Calculated properties

formula & system & functional & remark & highest defect-mode frequency in the harmonic, fixed-host approximation [cm-1] & QTAIM charge of that O atom [e] \\
\hline
interstitial oxygen in low-density amorphous InGaZnO$_4$ (5.53 g/cm³) & charge -2, as an oxide ion, with O bonded to Zn at 1.95 Å, In at 2.06 Å, In at 2.18 Å & r2SCAN & a learned potential made the glass & 534 & -1.28 \\